tetragonal ordered BaZr₀.₂₅Ti₀.₇₅O₃ (I4mm)
functional: HSE06
calculated VBM–CBM gap: 3.54 eV

cubic Ho₂Ge₂O₇
functional: r2SCAN
density ρ: 8.09 g/cm^3